* Zn2MoO4(TeO3) (P21): HSEsol calculated least direct gap 4.82 eV